1. Mn3FeRh6 [Cm]: r²SCAN shear modulus 79 GPa, Young's modulus of elasticity 207 GPa
2. silicon sesquitelluride [No. 12]: r²SCAN shear modulus 4 GPa, Young's modulus of elasticity 11 GPa
3. silicon(II) sulfide [No. 62]: r2SCAN+D4 shear modulus 21 GPa, Young's modulus of elasticity 52 GPa
4. Ta₃C₂N [No. 194]: r²SCAN shear modulus 187 GPa, Young's modulus of elasticity 473 GPa
5. Hf2Co2SnTe [P-4m2]: r2SCAN+rVV10 shear modulus 90 GPa, Young's modulus of elasticity 225 GPa
6. Ta₃Te₂ [No. 139]: r2SCAN+rVV10 shear modulus 33 GPa, Young's modulus of elasticity 86 GPa
7. Ca₂Bi₂TiTa₂O₁₂ [No. 7]: r²SCAN shear modulus 72 GPa, Young's modulus of elasticity 171 GPa
8. BaPbHf₂(BO₃)₄ [No. 167]: r²SCAN shear modulus 45 GPa, Young's modulus of elasticity 117 GPa
9. MnGe2O6 [P42/mnm]: r²SCAN shear modulus 144 GPa, Young's modulus of elasticity 364 GPa
10. YRuSi₃ [No. 107]: r²SCAN shear modulus 58 GPa, Young's modulus of elasticity 151 GPa
11. perovskite HgMnO₃: r²SCAN shear modulus 94 GPa, Young's modulus of elasticity 244 GPa
12. MgBe₂V₂O₈ [No. 147]: r²SCAN shear modulus 57 GPa, Young's modulus of elasticity 148 GPa
13. Sc2VC2N [P63/mmc]: r²SCAN shear modulus 149 GPa, Young's modulus of elasticity 362 GPa
14. Mo4C3 [C2/m]: LDA shear modulus 195 GPa, Young's modulus of elasticity 494 GPa
15. Zr₃N₁₂Te₄ [No. 125], no spin: r²SCAN shear modulus 70.1 GPa, Young's modulus of elasticity 183 GPa
16. Sb₄Se₅S [No. 11]: r2SCAN+rVV10 shear modulus 14 GPa, Young's modulus of elasticity 35 GPa